First-principles data

When AgBiO2 (P63/mmc, #194) is calculated with r²SCAN, the dNN(Ag–O) is 2.06 Å and the dNN(Bi–O) is 2.39 Å. We ran r²SCAN on Hf3Zr3AlSb2 (P-62m) and found that its Fermi-level density of states g(EF) in the presence of SOC is 0.27 per eV per atom. We ran r2SCAN+U+rVV10 on Na2MnBr6 (P21/c) and found that its hole effective mass mh* at 13° from [001] is 1.7 m₀, its hole mass along the b-axis is 3.2 m₀ and its effective mass of holes at 13° to the bc-plane normal is 4.6 m₀. We ran r²SCAN on YNi2Sb (P63/mmc) and found that its principal component of the electric field gradient at the yttrium site is -1.66 ×10²¹ V/m², its asymmetry parameter of the electric field gradient at Y is 0.00, its principal component of the electric field gradient at the nickel site is -2.36 ×10²¹ V/m², its asymmetry parameter of the electric field gradient at Ni is 0.00, its size of the Ni NMR quadrupolar coupling CQ is 9.26 MHz and its highest nuclear quadrupole resonance frequency of nickel is 4.63 MHz. When ZrAuGaSn (Pmmm, #47) is calculated with r²SCAN, the calculated energy gap is 0.0 eV. When Co3(C2O4)(SeO3)2 (C2/m, #12) is calculated with r2SCAN+U, the conduction-band effective mass is 2.80 m₀. We ran r²SCAN on half-Heusler ScPdSb and found that its calculated lowest direct energy gap with spin–orbit effects is 1.18 eV. We ran r²SCAN on Fe2RuSi (F-43m, #216) and found that its PDOS(EF) of iron 3d orbitals per eV per atom of Fe is 0.55, its PDOS(EF) of ruthenium 4d orbitals per eV per atom of Ru is 0.51 and its PDOS(EF) of silicon 3p orbitals per eV per atom of Si is 0.10.